Simulation summary

Within DFT (LDA), a sheet of 3R-MoSSe (space group R3m) (1 layer) is found to have a calculated min. direct gap of 1.679 eV. Within GLLB-SC, a two-dimensional crystal of W2Se3S (space group Cm, monoclinic) (2-layer) is found to have a calculated band gap of 1.8 eV.